Formula; Space group; Case; Functional; Remark; Hole mass (harmonic mean over directions) [m_e]
CH7N7O4; Pc, no. 7; (001)-plane biaxial strain: +3.6%; r2SCAN+D4; doubtful; 5.232